First-principles data

crystal, space group, system, method, mean nearest-neighbor separation [angstrom], film thickness measured between the outermost atomic centers [angstrom], shortest nearest-neighbor distance [angstrom]
Co4SiGe, P21/m, "(010) surface, 5.6 Å film", GGA-PBEsol, 2.333, 4.183, 2.258